Task: estimate the DFT-PBEsol result for hexagonal Al3PtTa2 [P63/mmc].
Answer: lowest zone-centre optic mode frequency (negative when imaginary) 81.25 cm-1

Q: What does DFT-PBEsol give for the (110) surface of Hf3Au5 [P4/mmm] (7.4 Å film)?
A: The density of electronic states g(E) within roughly 0.2 eV on either side of the Fermi level is 0.651 states/eV per atom.

Task: estimate the DD-RSH-CAM result for scheelite-type CaO4W.
Answer: calculated maximum bandgap in the neighbourhood of the Fermi energy 7.597 eV and calculated electronic gap between occupied and empty levels 7.597 eV

Q: What does EAM (force field) give for ZrTa7Co2Ni2 [Cmm2]?
A: The K_0 is 163 GPa.

Task: estimate the DFT-PBEsol result for Ti2VSi2Ge [Cmmm].
Answer: density of electronic states g(E) within roughly 0.2 eV on either side of the Fermi level 0.611 states/eV per atom, G_VRH 50.61 GPa, VRH-averaged elastic modulus E 136.3 GPa, Poisson's ratio ν_H in the Hill approximation 0.346, longitudinal sound velocity v_l (polycrystalline) 6.300 km s⁻¹ and transverse sound velocity v_t of the polycrystalline aggregate 3.054 km s⁻¹

Q: What does DFT-PBEsol give for tetragonal Al2As4MgSn [I-42m]?
A: The Debye temperature from elastic constants is 300.2 K.

Task: estimate the PET-OMat-S (machine-learned potential) result for CaRhCoP2 [I-4m2].
Answer: volume per atom 15.1 Å³ per atom

Task: estimate the DFT-r2SCAN result for cubic AuSiV6 [Pm-3].
Answer: density of electronic states g(E) within roughly 0.4 eV on either side of the Fermi level 1.018 states/eV per atom, near-E_F spin polarization -1.15 % and highest spin moment of any atom 0.420 Bohr magnetons

Task: estimate the DFT-r2SCAN result for the point defect Mg_Si (next to 4 Si) in hexagonal GeSi2 [P63/mmc] (1 in 24) (remark: doubtful: the moment doesn't fit the electron count, so bands are partly filled on this k-mesh).
Answer: total spin moment per cell 0.623 Bohr magnetons and highest spin moment of any atom 0.054 Bohr magnetons

Q: What does DFT-r2SCAN give for CoIr2Ni3GeSi5 [Pmm2]?
A: The average distance from Ir to its 6 nearest neighbors is 2.481 Å.

Task: estimate the r²SCAN+SOC result for the point defect v_Ta[0] in trigonal CSiTaV [P-3m1] (32-atom cell, from the pure elements).
Answer: formation enthalpy 2.77 eV

Q: What does TM give for the point defect V_Ba[0] in rhombohedral Ba2IP [R-3m] (28-atom cell)?
A: The total spin moment per cell is 2 Bohr magnetons and the highest spin moment of any atom is 0.219 Bohr magnetons.

Task: estimate the DFT-PBEsol result for tetragonal AlIn4Ti5(1 0 1) [P4/mmm] (11.6 Å film).
Answer: density of electronic states g(E) within roughly 0.2 eV on either side of the Fermi level 0.921 states/eV per atom

Task: estimate the DFT-r2SCAN result for the (11-20) surface of CoPd2Ni4 [R3m] (3.9 Å film).
Answer: density of electronic states g(E) within roughly 0.2 eV on either side of the Fermi level 0.862 states/eV per atom, near-E_F spin polarization -65.34 % and highest spin moment of any atom 2.190 Bohr magnetons

Q: What does DFT-HSE06 give for Cu substituting for V in ZnV2O4 [Fd-3m] (1 in 8) (remark: not the ground state; doubtful)?
A: The total spin moment per cell is 12 Bohr magnetons and the highest spin moment of any atom is 1.848 Bohr magnetons.

Task: estimate the DFT-HSE06 result for orthorhombic PbSe3 [Pnma].
Answer: calculated maximum bandgap in the neighbourhood of the Fermi energy 0.440 eV and calculated electronic gap between occupied and empty levels 0.440 eV

Q: What does DFT-HSE06 give for monoclinic NiO4W(0 1 0) [P2/c] (5.6 Å film) (remark: not the ground state)?
A: The valence band maximum below the vacuum level is 9.13 eV.

Q: What does PET-MAD-S 1.6 (machine-learned potential) give for cubic SnZr3 [Pm-3m]?
A: The single-crystal elastic constant C11 is 90.14 GPa, the single-crystal elastic constant C12 is 94.16 GPa and the single-crystal elastic constant C44 is 50.89 GPa.

Task: estimate the DFT (LDA) result for O substituting for N (site 4 of 6) in TiVW4N6 [Pm] (1 in 12) (remark: doubtful: it includes the strain energy of another functional's geometry).
Answer: substitutional energy 0.16 eV

Q: What does DFT-HSE06 give for the point defect Fe_Al in cubic Al2La6NO [Fm-3m] (1 in 8) (remark: doubtful)?
A: The total spin moment per cell is 3.987 Bohr magnetons.

Q: What does DFT-HSE06 give for monoclinic CoIrP2Sb2 [Pc]?
A: The volume per atom is 17.2 Å³ per atom.

Q: What does PBEsol+DMFT give for the point defect v_S[0] (3-fold site) in tetragonal PdS8V4 [I-4m2] (26-atom cell)?
A: The largest long-lived d-shell local moment in the paramagnetic state is 0.743 Bohr magnetons and the maximum equal-time d-shell moment is 1.938 Bohr magnetons.

Task: estimate the r²SCAN+rVV10 result for Hf3SnTe4 [I4mm].
Answer: theoretical density 9.155 g/cm^3, mean nearest-neighbour (NN) spacing 2.944 Å, unit-cell edge length a 5.330 Å, lattice constant c 14.87 Å, average distance from Hf to its 9 nearest neighbors 3.063 Å and average distance from Sn to its 9 nearest neighbors 3.057 Å

Task: estimate the DFT-PBEsol result for rhombohedral RuTe3V [R-3].
Answer: theoretical density 7.938 g/cm^3, mean nearest-neighbour (NN) spacing 2.644 Å, unit-cell edge length a 6.937 Å, lattice constant c 16.11 Å, average distance from Ru to its 6 nearest neighbors 2.664 Å and average distance from V to its 6 nearest neighbors 2.687 Å

Q: What does DFT-r2SCAN give for CaPdNiP2 [I-4m2]?
A: The formation energy is -0.88 eV per atom.

Q: What does DFT-r2SCAN give for a neutral Zn vacancy (next to 3 Se and 1 Te) in Cd3Zn2Se4Te [R3m] (40-atom cell, from the pure elements) (remark: doubtful)?
A: The formation enthalpy is 2.61 eV.

Task: estimate the DFT-r2SCAN result for the point defect Hf_Mo (next to 1 Mo, 3 Ta and 4 W) in trigonal Mo4Ta2W3 [P-3m1] (1 in 16).
Answer: substitutional energy 0.50 eV

Task: estimate the HSEsol result for monoclinic Ba3Cd3Ga6LiZn2 [C2].
Answer: calculated E_gap 0.00 eV

Task: estimate the r²SCAN+rVV10 result for an ultrathin sheet of orthorhombic Bi2Te3 [Pnma] (1 layer) (remark: doubtful).
Answer: electron band mass 0.12 m_e

Q: What does DFT (LDA) give for cubic PuRu(1 1 0) [Pm-3m] (11.7 Å film) (remark: doubtful)?
A: The magnetic moment per atom is 2.14 μ_B/atom.

Q: What does r²SCAN+rVV10 give for Ge substituting for Se in Ag3NO3Se [R3c] (1 in 4)?
A: The calculated maximum bandgap in the neighbourhood of the Fermi energy is 0.532 eV and the calculated electronic gap between occupied and empty levels is 0.089 eV.

Task: estimate the HSEsol result for tetragonal AgY5(1 1 0) [P4/mmm] (7.5 Å film).
Answer: density of electronic states g(E) within roughly 0.2 eV on either side of the Fermi level 1.351 states/eV per atom